- Co₂Pt₂GeSi₃ (No. 6): PET-OMat-S (machine-learned potential) V/N 13.8 A^3/atom